[r2SCAN] Au/6H-SiC (0001) Schottky contact: specific interface energy γ_i = 1.37 J/m2
[r2SCAN] YRh₅/Si (110) Schottky contact: specific interface energy γ_i = -3.61 J/m2
[r2SCAN] LaRh₃/CdS (0001) Schottky contact: specific interface energy γ_i = -0.70 J/m2
[r2SCAN] Al/SiGe (001) Schottky contact: specific interface energy γ_i = 0.92 J/m2